{"formula": "RhYLaGe", "sg": "Amm2", "xc": "optB86b-vdW", "V/N [Å^3/atom]": 23.4}
{"formula": "T2-Al2MgC2", "sg": "P-3m1", "xc": "PBEsol", "bulk elastic modulus [GPa]": 139}
{"formula": "SbP3", "sg": "R3", "xc": "r²SCAN", "lowest Γ-point phonon frequency excluding acoustic modes (imaginary reported as negative) [cm^-1]": 147.0, "direction-averaged lattice contribution to the thermal conductivity at 300 K [W m⁻¹ K⁻¹]": 11.53, "basal-plane (⊥ c) lattice thermal conductivity at T = 300 K [W m⁻¹ K⁻¹]": 11.26, "κL along the c axis at 300 K [W m⁻¹ K⁻¹]": 12.07, "average κL at 300 K (isotopically pure) [W m⁻¹ K⁻¹]": 11.60}
{"formula": "Ir2Zr2Ca", "sg": "I4/mmm", "case": "(001) plane strained biaxially by +3%, remaining dimensions unchanged", "xc": "r²SCAN", "remark": "without LO-TO splitting", "highest Γ-point phonon frequency [cm^-1]": 219}
{"formula": "GaInB2N4", "sg": "I-42m", "xc": "PET-OMat-S (machine-learned potential)", "formation energy [eV per atom]": -0.24}
{"formula": "CaCo2Si2", "sg": "I4/mmm", "case": "-2.4% biaxial strain in the (001) plane", "xc": "r²SCAN", "out-of-plane strain ε⊥ for the (001) orientation [%]": 2.070}
{"formula": "AlCoRuHf", "sg": "F-43m", "xc": "LDA", "electronic density of states near the Fermi level (within about 0.2 eV) [states/eV per atom]": 0.129}
{"formula": "C54 TiSi2", "sg": "Fddd", "xc": "HSE06", "remark": "without LO-TO splitting", "highest Γ-point phonon frequency [cm^-1]": 441}
{"formula": "monoclinic TaBiBa2O6", "xc": "r²SCAN", "formation energy [eV per atom]": -2.77}
{"formula": "Ga2PdPtTi2", "sg": "P-6m2", "case": "at p = 16 GPa", "xc": "PET-MAD-S 1.6 (machine-learned potential)", "remark": "without LO-TO splitting", "highest Γ-point phonon frequency [cm^-1]": 338}
{"formula": "Ru2O5", "sg": "C2/m", "xc": "PBEsol+SOC", "electronic density of states near the Fermi level (within about 0.2 eV) [states/eV per atom]": 0.387}
{"formula": "Au2Nb3", "sg": "I4/mmm", "case": "+3% strain along [100], no Poisson relaxation", "xc": "HSE06", "lowest Γ-point phonon frequency excluding acoustic modes (imaginary reported as negative) [cm^-1]": 87.48}
{"formula": "SnSeTe", "sg": "P-3m1", "xc": "LDA", "V/N [Å^3/atom]": 26.1}
{"formula": "PtHf3S3Se5", "sg": "P3m1", "case": "-2% (0001) biaxial strain", "xc": "r²SCAN+rVV10", "remark": "without LO-TO splitting", "highest Γ-point phonon frequency [cm^-1]": 334}
{"formula": "CdCuAgGeSe2S2", "sg": "C2", "xc": "r²SCAN+rVV10", "electron effective mass [m0]": 0.09}
{"formula": "ordered Rb2S0.5Se0.5", "sg": "R-3m", "case": "with the lattice vectors of K4SSe", "xc": "PBEsol", "average nearest-neighbor distance ⟨dNN⟩ [Å]": 3.188, "average distance from the Rb site to the atoms in its nearest-neighbour shell [Å]": 3.423}
{"formula": "GaAl3P2As2", "sg": "Amm2", "case": "at 6 GPa", "xc": "r²SCAN", "lowest Γ-point phonon frequency excluding acoustic modes (imaginary reported as negative) [cm^-1]": 70.09, "direction-averaged lattice contribution to the thermal conductivity at 300 K [W m⁻¹ K⁻¹]": 47.03, "average κL at 300 K (isotopically pure) [W m⁻¹ K⁻¹]": 47.93}
{"formula": "Mo3S5Te", "sg": "P3m1", "xc": "GFN1-xTB (tight binding)", "remark": "doubtful: it relaxed to a cell whose proportions differ from the given one's by over 8%; without LO-TO splitting", "highest Γ-point phonon frequency [cm^-1]": 365}
{"formula": "BiInY6O2", "sg": "Fm-3m", "case": "+1% [110] uniaxial strain", "xc": "HSE06", "lowest Γ-point phonon frequency excluding acoustic modes (imaginary reported as negative) [cm^-1]": 61.96}
{"formula": "AlGa4P4As", "sg": "Imm2", "case": "-0.8% (010) biaxial strain", "xc": "MACE-MPA-0 (machine-learned potential)", "V/N [Å^3/atom]": 21.2}
{"formula": "InSc2YN4", "sg": "P4/mmm", "case": "+1% (001) biaxial strain", "xc": "PBEsol", "remark": "without LO-TO splitting", "highest Γ-point phonon frequency [cm^-1]": 531}
{"formula": "KRh2P2", "sg": "I4/mmm", "xc": "r²SCAN", "ρλ along the c-axis [10⁻¹⁶ Ω m²]": 329.1}
{"formula": "Cr2SiMoC4", "sg": "P3m1", "xc": "PET-OMat-S (machine-learned potential)", "lowest Γ-point phonon frequency excluding acoustic modes (imaginary reported as negative) [cm^-1]": 68.70}
{"formula": "TaNi5", "sg": "F-43m", "case": "-1.2% uniaxial strain along [111]", "xc": "EAM (force field)", "V/N [Å^3/atom]": 11.8}